DFT results

* SnSe (space group No. 63): r2SCAN+rVV10 exfoliation energy 12.0 meV/Å², exfoliation energy 70 meV/atom, exfoliation energy from a better stacking 26.8 meV/Å²
* Bi3SbTe6 (space group No. 166), point defect I(Te), site 3a at 0 0 0: r2SCAN+rVV10 with HSE06 band edges transition level above valence band (+1/0) 0.71 eV, transition level below conduction band (+1/0) 0.00 eV
* SnGeTe2 (001) (space group No. 62), top layer Sn, then Te: r2SCAN+rVV10 surface energy 0.23 J/m²
* BaPtCl6 (space group No. 15), point defect V(Ba): r2SCAN+rVV10 with HSE06 band edges unpaired electrons (charge 0) 2, unpaired electrons (charge -1) 1, unpaired electrons (charge -2) 0.00
* bixbyite In2O3 (space group No. 206), (C(O) + Si(In)) complex: HSE06 (remark: C_O–Si_In(+3) has rearranged away from the named sites; shallow levels aren't counted) lowest stable charge 3 e
* MgZnSeS (10-14) (space group No. 160), top layer Mg, then SeS, from the bulk band edges: HSE06 ionization potential 6.03 eV
* SrCa8As6 (space group No. 148), point defect V(As), in the growth that favours it most: r2SCAN+rVV10 with HSE06 band edges (remark: further charges may be stable) formation energy with Fermi level in mid gap 0.95 eV
* Ti3N (0001) (space group No. 182), top layer N, then 3 Ti and, on the other side, top layer 3 Ti, then N: r²SCAN mean surface energy 2.75 J/m², mean tensile surface stress averaged over directions 1.1 N/m